Compound; Space group; Method; Remark; Energy of formation [eV/atom]
Ta3Si5C8; P3m1; HSE06 hybrid DFT; -; 0.00
Ba2CaFeO6; Fm-3m; HSE06 hybrid DFT; doubtful: it includes the strain energy of another functional's geometry; -2.06
Zr2Hf2Y3LaO14; C2/m; r2SCAN meta-GGA; -; -3.89
AlCo2Zr; Pm-3m; WC; doubtful: it includes the strain energy of another functional's geometry; -0.43